Calculated properties

compound, space group, system, functional, result
rhombohedral In2S3 (indium sulfide), #166, "+2% strain along [1-100], no Poisson relaxation", DFT-LDA, E_strain 3.231 meV per atom; uniaxial stress σ (positive in tension) 2.383 GPa
rhombohedral Nb2CN, #166, +1.2% equibiaxial strain in (0001), DFT-LDA, (0001) out-of-plane strain -1.170 %